Ni$_3$C (R$\bar{3}$c) by GAM -> density of states within about 0.4 eV of the Fermi level 0.595 states/eV per atom